First-principles data

Crystal; Theory; Remark; Result
hexagonal NbN(10-10) deposited on Ca4As2O(001); r²SCAN+rVV10; this method failed a lab check: work of separation; work of separation 0.90 J/m²
Mo-terminated SrMoO3(001) covered by Ag(111); r²SCAN+rVV10; -; "work of separation 1.31 J/m²; work of adhesion (at most twice the metal's surface energy) 1.31 J/m²; contact angle 87 degrees; spacing 2.73 Å"